{"compound": "CsRbS2", "space_group": "No. 44", "system": "neutral Rb vacancy (VRb), 32-atom cell", "method": "PBEsol", "remark": "doubtful: the moment doesn't fit the electron count, so bands are partly filled on this k-mesh", "net μ_spin per cell [Bohr magnetons]": 0.574, "largest on-site spin moment [Bohr magnetons]": 0.046}
{"compound": "Pd2Se3", "space_group": "No. 167", "system": "Te replacing Se (TeSe), 1 in 24", "method": "TM", "remark": "doubtful: it includes the strain energy of another functional's geometry", "substitutional energy [eV]": 0.01}
{"compound": "Au7Ge2K4", "space_group": "No. 166", "system": "Ga replacing Ge (GaGe), 1 in 4", "method": "BLYP", "density of states within about 0.4 eV of the Fermi energy [states/eV per atom]": 0.237}
{"compound": "AlAsS4", "space_group": "No. 82", "method": "WC", "conduction-band effective mass [mₑ]": 0.82}
{"compound": "Pt5S4Se6", "space_group": "P-3m1", "system": "neutral S interstitial, 45-atom cell", "method": "BEEF-vdW", "calculated energy of the lowest unoccupied state relative to the highest occupied state [eV]": 0.044}
{"compound": "TlSe-type GaInTe2", "space_group": "No. 140", "system": "Rh replacing In (RhIn), 1 in 8", "method": "r²SCAN", "net μ_spin per cell [Bohr magnetons]": 2, "largest on-site spin moment [Bohr magnetons]": 1.663}
{"compound": "Cu2CdGeS4", "space_group": "I-42m", "method": "r²SCAN", "conduction-band effective mass [mₑ]": 0.14}
{"compound": "ScInS2", "space_group": "P63/mmc", "method": "r2SCAN+SOC", "remark": "doubtful: it includes the strain energy of another functional's geometry", "formation energy [eV atom⁻¹]": -1.53}
{"compound": "O7Si3Zn", "space_group": "No. 9", "system": "Ge replacing Si (GeSi) (site 2 of 3), 1 in 12", "method": "HSE12s", "calculated widest DOS gap near the Fermi level EF [eV]": 6.373, "calculated energy of the lowest unoccupied state relative to the highest occupied state [eV]": 6.373}
{"compound": "Al5Ga", "space_group": "No. 164", "method": "optB86b-vdW", "density of states within about 0.4 eV of the Fermi energy [states/eV per atom]": 0.406}
{"compound": "Al5As7Ga2", "space_group": "No. 160", "system": "neutral Al-on-Ga antisite (AlGa) (site 1 of 2), 42-atom cell", "method": "HSEsol", "calculated widest DOS gap near the Fermi level EF [eV]": 1.886, "calculated energy of the lowest unoccupied state relative to the highest occupied state [eV]": 1.886}
{"compound": "Br5Ca4P", "space_group": "No. 12", "system": "Sb replacing P (SbP), 1 in 4", "method": "HSE06", "cell length a [Å]": 18.42, "b-axis lattice constant [Å]": 4.269, "length of lattice vector c [Å]": 8.418, "doped-site bond distance d_avg, averaged over the 6 nearest neighbours [Å]": 3.026, "relative change in volume per atom [%]": 2.502}